Calculated properties

formation of IrH(Me-amd)(CH3O)(CO) from Ir(Me-amd)(CO) and CH3OH by gas-phase oxidative addition, Me-amd: N,N'-dimethylacetamidinate | ωB97M-V//ωB97X-D3(BJ) (remark: this method missed its lab check on transition metals' reaction enthalpies) | enthalpy of reaction at 298 K -126.9 kJ mol⁻¹ | Gibbs free energy of the products relative to the reactants at 100 °C and 1 bar -60.0 kJ mol⁻¹ | Gibbs free energy of the products relative to the reactants at 200 °C and 1 bar -41.9 kJ mol⁻¹ | Gibbs free energy of the products relative to the reactants at 300 °C and 1 bar -24.0 kJ mol⁻¹ | Gibbs free energy of the products relative to the reactants at 400 °C and 1 bar -6.4 kJ mol⁻¹
formation of MoO2(SiHCl2)Cl from MoO2Cl2 and SiHCl via gas-phase insertion | PW6B95-D3(BJ)//ωB97X-D3(BJ) (remark: the same calculation in ωB97M-V missed its lab check on transition metals' reaction enthalpies; a species has a lower, rearranged form) | enthalpy of reaction at 298 K -168.2 kJ mol⁻¹
the gas-phase protolysis MoI4 + N2H4 → Mo(NH2NH)I3 + HI | CCSD(T)//ωB97X-D3(BJ) (remark: the same calculation in ωB97M-V missed its lab check on transition metals' reaction enthalpies) | enthalpy of reaction at 298 K 4.4 kJ mol⁻¹
gas-phase protolysis ScCp2Cl + N2H4 → Sc(NH2NH)CpCl + CpH | PBE0-D3(BJ)//ωB97X-D3(BJ) (remark: the same calculation in ωB97M-V missed its lab check on transition metals' reaction enthalpies) | enthalpy of reaction at 298 K 54.2 kJ mol⁻¹
gas-phase conversion of Ta(CH3O)2(CH3)Cl2 to Ta(CH3O)3Cl2 via protonolysis by CH3OH with release of CH4 | ωB97M-V//ωB97X-D3(BJ) (remark: this method missed its lab check on transition metals' reaction enthalpies) | enthalpy of reaction at 298 K -153.5 kJ mol⁻¹ | Gibbs free energy of the products relative to the reactants at 100 °C and 1 bar -141.0 kJ mol⁻¹ | Gibbs free energy of the products relative to the reactants at 200 °C and 1 bar -137.0 kJ mol⁻¹ | Gibbs free energy of the products relative to the reactants at 300 °C and 1 bar -132.9 kJ mol⁻¹ | Gibbs free energy of the products relative to the reactants at 400 °C and 1 bar -128.6 kJ mol⁻¹
gas-phase conversion of Nb(NH2)2Cl3 to Nb(NH2)3Cl2 via protonolysis by NH3 with release of HCl | ωB97M-V//ωB97X-D3(BJ) (remark: this method missed its lab check on transition metals' reaction enthalpies) | enthalpy of reaction at 298 K 56.7 kJ mol⁻¹ | Gibbs free energy of the products relative to the reactants at 100 °C and 1 bar 54.8 kJ mol⁻¹ | Gibbs free energy of the products relative to the reactants at 200 °C and 1 bar 54.2 kJ mol⁻¹ | Gibbs free energy of the products relative to the reactants at 300 °C and 1 bar 53.4 kJ mol⁻¹ | Gibbs free energy of the products relative to the reactants at 400 °C and 1 bar 52.5 kJ mol⁻¹
exchange reaction MoO2Cl2(g) + In(CH3)3(g) → MoO2(CH3)Cl(g) + In(CH3)2Cl(g) | CCSD(T)//ωB97X-D3(BJ) (remark: not checked against measurements) | enthalpy of reaction at 298 K -38.7 kJ mol⁻¹
gas-phase silylation reaction Cu(acac)2 + SiHCl3 ⟶ Cu(SiCl3)(acac) + H(acac), Hacac: acetylacetone (enol), acac: acetylacetonate | PBE0-D3(BJ)//ωB97X-D3(BJ) (remark: not checked against measurements) | enthalpy of reaction at 298 K 90.9 kJ mol⁻¹
gas-phase silylation reaction RuF5 + Si2Cl6 → Ru(SiCl3)F4 + SiCl3F | PW6B95-D3(BJ)//ωB97X-D3(BJ) (remark: not checked against measurements; a species has a lower, rearranged form) | enthalpy of reaction at 298 K -292.7 kJ mol⁻¹
gas-phase conversion of Ni(CH2CHCH2)2 to Ni(CH2CHCH2)I via protonolysis by HI with release of CH3CHCH2 | CCSD(T)//ωB97X-D3(BJ) (remark: the same calculation in ωB97M-V missed its lab check on transition metals' reaction enthalpies; a large T1 diagnostic) | enthalpy of reaction at 298 K -44.3 kJ mol⁻¹
the gas-phase protolysis NbCl5 + PH3 → Nb(PH2)Cl4 + HCl | r2SCAN-D4//ωB97X-D3(BJ) (remark: the same calculation in ωB97M-V missed its lab check on transition metals' reaction enthalpies) | enthalpy of reaction at 298 K 70.8 kJ mol⁻¹
the gas-phase protolysis BBr2OH + H2O → BBr(OH)2 + HBr | PW6B95-D3(BJ)//ωB97X-D3(BJ) | enthalpy of reaction at 298 K -64.1 kJ mol⁻¹
gas-phase reaction NiCl2 + (CH3)2NNH2 → Ni(CH3N(CH3)NH)Cl + HCl | r2SCAN-D4//ωB97X-D3(BJ) (remark: the same calculation in ωB97M-V missed its lab check on transition metals' reaction enthalpies; a ground state's spin is unsure) | enthalpy of reaction at 298 K 28.1 kJ mol⁻¹
exchange reaction Co(CH2CHCH2)(CO)3(g) + Al(C2H5)3(g) → Co(C2H5)(CO)3(g) + Al(CH2CHCH2)(C2H5)2(g) | PBE0-D3(BJ)//ωB97X-D3(BJ) (remark: not checked against measurements) | enthalpy of reaction at 298 K 63.1 kJ mol⁻¹
exchange reaction MoO2Cl2(g) + BBr3(g) → MoO2BrCl(g) + BBr2Cl(g) | CCSD(T)//ωB97X-D3(BJ) (remark: not checked against measurements) | enthalpy of reaction at 298 K -15.7 kJ mol⁻¹
gas-phase protolysis Rh(cod)Cp + HBr → Rh(cod)Br + CpH, cod: 1,5-cyclooctadiene | PBE0-D3(BJ)//ωB97X-D3(BJ) (remark: the same calculation in ωB97M-V missed its lab check on transition metals' reaction enthalpies) | enthalpy of reaction at 298 K 55.9 kJ mol⁻¹
gas-phase conversion of Ga(C2H5)2(NH2) to Ga(C2H5)(NH2)2 via protonolysis by NH3 with release of C2H6 | PBE0-D3(BJ)//ωB97X-D3(BJ) | enthalpy of reaction at 298 K -52.6 kJ mol⁻¹
exchange reaction CuI(g) + SiCl4(g) → CuCl(g) + SiCl3I(g) | CCSD(T)//ωB97X-D3(BJ) (remark: not checked against measurements) | enthalpy of reaction at 298 K 60.7 kJ mol⁻¹
gas-phase conversion of Al(CH3)I2 to AlI3 via protonolysis by HI with release of CH4 | ωB97M-V//ωB97X-D3(BJ) | enthalpy of reaction at 298 K -127.9 kJ mol⁻¹ | Gibbs free energy of the products relative to the reactants at 100 °C and 1 bar -115.6 kJ mol⁻¹ | Gibbs free energy of the products relative to the reactants at 200 °C and 1 bar -112.1 kJ mol⁻¹ | Gibbs free energy of the products relative to the reactants at 300 °C and 1 bar -108.4 kJ mol⁻¹ | Gibbs free energy of the products relative to the reactants at 400 °C and 1 bar -104.4 kJ mol⁻¹
gas-phase conversion of SiBr4 to SiBr3OC(CH3)(O) via protonolysis by CH3C(O)OH with release of HBr | CCSD(T)//ωB97X-D3(BJ) | enthalpy of reaction at 298 K -10.5 kJ mol⁻¹
gas-phase conversion of NiCl2 to Ni(PH2)Cl via protonolysis by PH3 with release of HCl | ωB97M-V//ωB97X-D3(BJ) (remark: this method missed its lab check on transition metals' reaction enthalpies) | enthalpy of reaction at 298 K 91.8 kJ mol⁻¹ | Gibbs free energy of the products relative to the reactants at 100 °C and 1 bar 84.2 kJ mol⁻¹ | Gibbs free energy of the products relative to the reactants at 200 °C and 1 bar 81.9 kJ mol⁻¹ | Gibbs free energy of the products relative to the reactants at 300 °C and 1 bar 79.4 kJ mol⁻¹ | Gibbs free energy of the products relative to the reactants at 400 °C and 1 bar 76.8 kJ mol⁻¹
the gas-phase protolysis Rh(EtCp)(chd) + PH3 → Rh(PH2)(chd) + EtCpH, EtCpH: 1-ethylcyclopentadiene, chd: 1,3-cyclohexadiene | r2SCAN-D4//ωB97X-D3(BJ) (remark: the same calculation in ωB97M-V missed its lab check on transition metals' reaction enthalpies) | enthalpy of reaction at 298 K 161.0 kJ mol⁻¹
gas-phase conversion of HfI4 to Hf(CH3CH2O)I3 via protonolysis by CH3CH2OH with release of HI | PW6B95-D3(BJ)//ωB97X-D3(BJ) (remark: the same calculation in ωB97M-V missed its lab check on transition metals' reaction enthalpies) | enthalpy of reaction at 298 K -22.3 kJ mol⁻¹
formation of IrH(Me-amd)(CH3)(CO)2 from Ir(Me-amd)(CO)2 and CH4 by gas-phase oxidative addition, Me-amd: N,N'-dimethylacetamidinate | ωB97M-V//ωB97X-D3(BJ) (remark: this method missed its lab check on transition metals' reaction enthalpies) | enthalpy of reaction at 298 K 36.4 kJ mol⁻¹ | Gibbs free energy of the products relative to the reactants at 100 °C and 1 bar 89.4 kJ mol⁻¹ | Gibbs free energy of the products relative to the reactants at 200 °C and 1 bar 103.5 kJ mol⁻¹ | Gibbs free energy of the products relative to the reactants at 300 °C and 1 bar 117.5 kJ mol⁻¹ | Gibbs free energy of the products relative to the reactants at 400 °C and 1 bar 131.2 kJ mol⁻¹
exchange reaction SiF3CH2CH3(g) + Zn(C2H5)2(g) → SiF2(CH2CH3)2(g) + Zn(C2H5)F(g) | PBE0-D3(BJ)//ωB97X-D3(BJ) (remark: not checked against measurements) | enthalpy of reaction at 298 K 29.1 kJ mol⁻¹
gas-phase conversion of GeH3OCH3 to GeH2(OCH3)2 via protonolysis by CH3OH with release of H2 | CCSD(T)//ωB97X-D3(BJ) | enthalpy of reaction at 298 K -39.8 kJ mol⁻¹
gas-phase abstraction Al(CH3CH(CH3)O)(CH3)2 + Cl → Al(CH3CH(CH3)O)(CH2)(CH3) + HCl | PW6B95-D3(BJ)//ωB97X-D3(BJ) | enthalpy of reaction at 298 K -16.1 kJ mol⁻¹
gas-phase conversion of GeCl4 to GeCl3N(CH3)2 via protonolysis by HN(CH3)2 with release of HCl | PW6B95-D3(BJ)//ωB97X-D3(BJ) | enthalpy of reaction at 298 K 32.8 kJ mol⁻¹
gas-phase reaction Zn(C2H5)2 → Zn(C2H5) + C2H5 | r2SCAN-D4//PBE0-D3(BJ) (remark: not checked against measurements) | reaction enthalpy at 298 K 250.3 kJ mol⁻¹
gas-phase silylation reaction Cu(acac)2 + SiH2Cl2 ⟶ Cu(SiHCl2)(acac) + H(acac), Hacac: acetylacetone (enol), acac: acetylacetonate | PBE0-D3(BJ)//ωB97X-D3(BJ) (remark: not checked against measurements) | enthalpy of reaction at 298 K 98.2 kJ mol⁻¹
exchange reaction SnH2(CH3)2(g) + AlH3(g) → SnH3(CH3)(g) + AlH2(CH3)(g) | CCSD(T)//ωB97X-D3(BJ) (remark: not checked against measurements) | enthalpy of reaction at 298 K -15.3 kJ mol⁻¹
gas-phase conversion of RuF5 to Ru(CH3CH2O)F4 via protonolysis by CH3CH2OH with release of HF | r2SCAN-D4//ωB97X-D3(BJ) (remark: the same calculation in ωB97M-V missed its lab check on transition metals' reaction enthalpies) | enthalpy of reaction at 298 K -73.8 kJ mol⁻¹